- low-density a-InGaZnO4 (ρ = 4.75 g/cm³), O atom (bonded to 1 In and 2 Ga; 2.09 Å from the defect) at an O vacancy (charge +2; the missing O was bonded to 2 In, 1 Ga and 1 Zn; nearest metals Ga at 2.1 Å, In at 2.2 Å, In at 2.7 Å, Zn at 2.9 Å and Ga at 3.1 Å): LAK on r2SCAN geometries (remark: such values missed their lab check; a learned potential made the glass; includes a lasting rearrangement of the glass) ¹⁷O QCC (C_Q) 4.76 MHz
- a free-standing (100) film of 8 cation layers cut from non-polar orthorhombic (Pbcn) ZrO2, indexed on a 5.0 × 5.6 × 5.2 Å cell, bare: r2SCAN on r2SCAN+rVV10 geometries (remark: not checked against measurements; the Pbcn crystal isn't quite a minimum; it may have no barrier to the lower form; only metastable) surface formation energy (mean of both faces) 1.9 J m-2, relative energy ΔE referenced to monoclinic P21/c bulk 567.3 meV per cation, magnitude of the vacuum potential step across the slab 0.00 eV
- near-interface Si dangling bond backed by three Si, HfO2 on Si(001), 0.7 Å into the Si from interface 2, the lower (001) face of Si against HfO2, total charge 0, reaction: Si• + HCl → Si-Cl + H: DFT-r2SCAN (remark: one path at one site in one model; the released atom ends up bonded, not free; not checked against measurements) ΔE‡ (forward) 0.04 eV
- otherwise H-saturated Si(111), reaction Si2H6(g) → Si2H5* + H* (dissociative adsorption) at two neighbouring top atoms (bare Si and bare Si), A = 1.15 nm² per surface cell: transition-state theory on HSE06-D3(BJ)//r2SCAN+rVV10 (remark: r2SCAN+rVV10 missed its lab check on barriers; the saddle may be that of another motion) log₁₀ of the rate of crossing the barrier from the gas, per free site, in s⁻¹, at p = 1 Torr and T = 400 °C 4.2, log₁₀ of the rate of crossing the barrier from the gas, per free site, in s⁻¹, at p = 1 Torr and T = 600 °C 3.7, log₁₀ of the rate of crossing the barrier from the gas, per free site, in s⁻¹, at p = 1 Torr and T = 800 °C 3.5, log₁₀ of the rate of crossing the barrier from the gas, per free site, in s⁻¹, at p = 1 Torr and T = 1000 °C 3.3, log10 k (s⁻¹) for barrier crossing from the adsorbed state, 400 °C 11.5, log10 k (s⁻¹) for barrier crossing from the adsorbed state, 600 °C 11.6
- NiCl2 surface with (10-14) orientation, reaction Ni* + 2 Cl* + 2 H(Me2amd)(g) → Ni vacancy + Ni(Me2amd)2(g) + 2 HCl(g) (Me2amd = N,N'-dimethylacetamidinate) at a top Ni atom (originally bonded to 5 Cl), surface area of 1.44 nm² per cell: RPBE//r2SCAN+rVV10 (remark: r2SCAN+rVV10 missed its lab check on which materials etch; its electronic state is in doubt) ΔE_rxn per atom removed (overall reaction) 1.91 eV
- N(CH3)3/Mo(110), in-plane cell area 1.12 nm²: rev-vdW-DF2 ΔE_ads per adsorbate (mean, 0.9 nm^-2, negative = exothermic) -1.18 eV, ΔE_ads per adsorbate (mean, 1.8 nm^-2, negative = exothermic) -1.09 eV, ΔE_ads per adsorbate (mean, 2.7 nm^-2, negative = exothermic) -0.95 eV, ΔE_ads per adsorbate (mean, 3.6 nm^-2, negative = exothermic) -0.77 eV
- NiHg4 [Im-3m], r2SCAN structure: LAK + Boltzmann transport with a constant mean free path (remark: not checked against measurements) transverse orbital magnetoresistance Δρ/ρ at Bλ = 100 T nm (averaged over three axes) 2.1 %, transverse orbital magnetoresistance Δρ/ρ at Bλ = 1000 T nm (averaged over three axes) 91 %, longitudinal orbital magnetoresistance Δρ/ρ at Bℓ = 100 T nm, averaged over three axes 1.1 %, longitudinal orbital magnetoresistance Δρ/ρ at Bℓ = 1000 T nm, averaged over three axes 19 %
- gas-phase dissociation TiMeF3⁺ → TiF3⁺ + CH3: ωB97M-V//ωB97X-D3(BJ) (remark: not checked against measurements) dissociation energy at 0 K 1.54 eV
- gaseous NbCl5(PH3), name: pentachloro(phosphine)niobium: ωB97M-V//ωB97X-D3(BJ) Cl 3p weight in the hole orbital created by vertical ionization 57 %, P 3p weight in the hole orbital created by vertical ionization 28 %, P 3s weight in the hole orbital created by vertical ionization 7 %, H 1s weight in the hole orbital created by vertical ionization 4 %, rms radius of the hole orbital for vertical ionization 2.4 Å
- H-terminated Ge(110) (one H per surface Ge atom), etch step (*Ge)(*GeH)GeF2 + HCl(g) → (*Ge)GeClF2 + *GeH2 (HCl breaking the Ge-Ge chain bond; once the site has reacted with 1 HF), simulation cell of 1.36 nm²: r2SCAN+rVV10 ZPE correction to the activation energy from the adsorbed state -0.11 eV, ZPE(TS) − ZPE(separated reactants) -0.06 eV, ZPE correction to the reactant adsorption energy 0.05 eV, ZPE correction to ΔE_rxn (product relative to separated reactants) 0.05 eV
- gaseous [InCl2(OEt)]2: PBE0-D3(BJ) R(In-Cl), central atom-ligand 2.309 Å, shortest In–O bond distance between the central atom and a ligand 2.111 Å, longest In-O bond length, centre to ligand 2.114 Å, intrinsic atomic orbital charge on the central In 1.11 e, QTAIM charge on the central In 1.77 e, d(M···M), M = central atom 3.270 Å
- gaseous AlHCl, name: chlorohydridoaluminium: ωB97M-V//ωB97X-D3(BJ) energy of the optimised cation relative to the vertically ionised molecule -0.90 eV, energy of the optimised anion relative to the vertically formed anion -0.42 eV
- non-crystalline In–Ga–Zn oxide with [In]:[Ga]:[Zn] = 4:2:3, In atom (bonded to 5 O at 2.06 to 2.21 Å), defect-free quenched configuration #5: LAK on r2SCAN geometries (remark: such values missed their lab check, which had only other elements; a learned potential made the glass) ¹¹⁵In quadrupolar coupling constant C_Q 126 MHz
- H-covered 4H-SiC(0001), neutral S atom on C's site, 0.98 nm² cell: rev-vdW-DF2//r2SCAN+rVV10 (remark: r2SCAN+rVV10 missed its lab check) total-energy difference E_2nd layer − E_6th layer -0.58 eV, layer-6-to-layer-4 segregation energy, negative values favour segregation -0.12 eV
- oxidation of the Si-Si bond in the silicon cluster model Si(OH)3-SiH3 by H2O2 in aqueous solution, stepwise oxidation, etchant concentration 1 mol/L, no extra explicit H2O: r2SCAN-D4/SMD//B3LYP-D4 (remark: this method missed its lab check) free energy of the pre-reaction complex with respect to the isolated reactants at 25 °C 17.7 kJ/mol, Gibbs free energy difference ΔG at 25 °C of transition state 1 (Si-O formation accompanied by H transfer) with respect to the sum of the isolated reactants 112.0 kJ/mol, Gibbs free energy of the intermediate (adduct) relative to the separated reactants at 25 °C 66.0 kJ/mol, Gibbs free energy of TS2 (Si–O formation, Si–Si and O–O cleavage, H transfer) relative to the separated reactants at 25 °C 55.2 kJ/mol, Gibbs energy ΔG of the post-reactive complex relative to the reactants at infinite separation (25 °C) -530.6 kJ/mol
- gaseous MoF, name: molybdenum monofluoride: ωB97X-D3(BJ) zero-point vibrational energy 0.039 eV, harmonic frequency 623 cm⁻¹
- Pt(111) (clean surface), reaction MoCl5 → MoCl4* + Cl* at a full inhibitor layer of bis(dimethylamino)dimethylsilane (bound by SiMe2(NMe2)2 → SiC6H17N2* + ½ H2; 1.2 per nm²), less one molecule per cell,, A = 1.67 nm² per cell: r2SCAN+rVV10 TS bond length of the reacting Mo–Cl pair 3.48 Å, TS bond length of the reacting Cl–Pt pair 2.32 Å
- polar orthorhombic (Pca21) HfO2 with Ca on 3.12% of the cation sites and compensating vacancies on 1.56% of the O sites, (001) film at -3% biaxial strain, one quasi-random Hf31CaO63 cell, uniform polarization reversal with oxygen crossing the cation planes, through Pbcm: DFT-PBEsol (remark: not checked against measurements) switching barrier Eb 127.0 meV per formula unit, energy offset of the reversed-polarization state from the starting state, without dopant migration -0.2 meV per formula unit, Ps = ΔP/2 along the c axis 65.2 μC cm⁻²
- CH2NC* + O* → CHNC* + OH* step on the (0001) surface of Ru: RPBE//rev-vdW-DF2 (remark: not checked against measurements) reaction energy E_rxn, non-interacting separate adsorbates 0.79 eV
- monoclinic hafnium oxide, ruthenium interstitial, μ_tot(q = -1) = 1 μB, μ_tot(q = -2) = 0 μB: DD-r2SCAN (remark: one charge is never the lowest (negative U)) offset ΔQ of the potential energy curve minima for charge states -1 and -2 2.68 amu^½ Å, largest atomic displacement between the -1 and -2 charge states 0.18 Å
- TiAl3 [I4/mmm], Cu on Al's site, the lowest of the inequivalent sites: DFT-r2SCAN net Bader charge of copper -1.19 e, local magnetic moment on Cu 0.0 Bohr magnetons, relaxation volume -3.2 Å³, minimum Cu-Al distance 2.63 Å, minimum Cu-Ti distance 2.89 Å
- gas-phase reaction HfCp2Cl2 + SiH3OSiOSiH3 → Hf(SiCl(OSiH3)2)Cp2Cl, second reactant: a molecular model of a twofold Si, which is a silylene; surface modeled: silica: PBE0-D3(BJ)//ωB97X-D3(BJ) (remark: not checked against measurements) ΔHr(T = 298 K) -124.5 kJ/mol
- gaseous SiHBr2, name: dibromosilyl radical: ωB97X-D3(BJ) harmonic vibrational wavenumber (mode 1 of 6, in increasing order) 116 cm⁻¹, harmonic vibrational wavenumber (mode 2 of 6, in increasing order) 408 cm⁻¹, harmonic vibrational wavenumber (mode 3 of 6, in increasing order) 481 cm⁻¹, harmonic vibrational wavenumber (mode 4 of 6, in increasing order) 630 cm⁻¹, harmonic vibrational wavenumber (mode 5 of 6, in increasing order) 736 cm⁻¹, harmonic vibrational wavenumber (mode 6 of 6, in increasing order) 2217 cm⁻¹
- P63mc phase of ZnO incorporating 1.2×10²¹ Ga atoms per cm³ in place of 2.78% of its Zn atoms, periodic charge-neutral doping, pristine r2SCAN lattice constants, SOC not included: TASK on r2SCAN geometries (remark: not checked against measurements) rigid-band Fermi level above the CBM of the pristine host at the same electron density 1.139 eV, N(EF) of the undoped host with rigid bands filled to the same electron concentration 2e+21 per eV per cm³
- the gas-phase reaction AlH2(iPr) → AlH2 + iPr: a collision-limit estimate on ωB97M(2)//PBE0-D3(BJ) (remark: not checked against measurements) maximum possible log10 k∞ at 200 °C, k∞ in s⁻¹ -15.0, maximum possible log10 k∞ at 300 °C, k∞ in s⁻¹ -9.2, maximum possible log10 k∞ at 400 °C, k∞ in s⁻¹ -5.1
- vapor-phase elimination of atomic Cl from IrOCl2 to give IrOCl: r2SCAN-D4//ωB97X-D3(BJ) (remark: not checked against measurements) 0 K bond dissociation energy 3.29 eV
- vapor-phase elimination of atomic O from FNO2 to give FNO: B2GP-PLYP-D3(BJ)//ωB97X-D3(BJ) (remark: not checked against measurements) 0 K bond dissociation energy 2.82 eV
- amorphous gallium zinc oxide with an atomic Ga:Zn ratio of 2:1, O atom (neighbours Ga at 1.83 Å (which has 5 O), Ga at 1.83 Å (3 O), Zn at 1.97 Å (3 O); 2.46 Å from the defect) at an O vacancy holding two H (charge +1; as two H on metals; the missing O was bonded to 2 Ga and 1 Zn; nearest metals Zn at 1.8 Å, Ga at 1.9 Å, Ga at 2.2 Å, Ga at 3.0 Å and Ga at 3.3 Å): LAK on r2SCAN geometries (remark: a learned potential made the glass; the structure isn't a minimum in HSE06; this form is never the stable one in HSE06) ¹⁷O isotropic hyperfine coupling constant -29.2 MHz, smallest-magnitude ¹⁷O A-tensor principal component -20.4 MHz, intermediate-magnitude principal value of the ¹⁷O hyperfine tensor -20.8 MHz, oxygen-17 principal hyperfine parameter A of largest magnitude -46.4 MHz
- gas-phase dissociation BBr3(OMe2) → BBr3 + Me2O: B2GP-PLYP-D3(BJ)//ωB97X-D3(BJ) (remark: not checked against measurements) 0 K bond dissociation energy 0.57 eV
- CH2OH/CoSi2(111) (Si-terminated): RPBE//rev-vdW-DF2 (remark: the same calculation in rev-vdW-DF2 missed its lab check) formation energy (gas-phase references: CH4, H2O, H2) 1.72 eV
- gas-phase dissociation NsBu2 → CH3CH2CH(CH3)N + CH3CHCH2CH3, parent molecule: di-sec-butylaminyl radical: PBE0-D3(BJ)//ωB97X-D3(BJ) (remark: not checked against measurements) 0 K bond dissociation energy 3.05 eV
- shorted FeCAP made of (001)-oriented Pca21 Hf0.5Zr0.5O2 and (111)-oriented, titanium-terminated TiN electrodes, 8 cation layers thick, ordered alloy, rock-salt TiN strained to match the film, abrupt interfaces, single domain, polarization referenced to cubic fluorite, 1/6 extra O per outermost cation at the top interface, polarization pointing toward that interface: PBEsol on r2SCAN+rVV10 geometries (remark: not checked against measurements; sensitive to spin) electric field across the film thickness (negative when opposing the polarisation) 0.1 MV/cm